| Formula | Symmetry | Case | Method | Remark | γ_surf [J/m2] |
|---|---|---|---|---|---|
| Cd1 Cl8 Ga2 | Pc | (110) slab | r²SCAN+rVV10 | perhaps lowered by a distortion | 0.2 |
| C1 Sb1 Ti3 | Cmcm | (011) slab | DFT (r2SCAN) | - | 1.8 |
| SrPd3In2 | P6/mmm | (20-21) surface | r²SCAN+rVV10 | - | 1.2 |
| Mn2Ga3 | Cmmm | (010) surface | DFT (r2SCAN) | perhaps lowered by a distortion | 1.1 |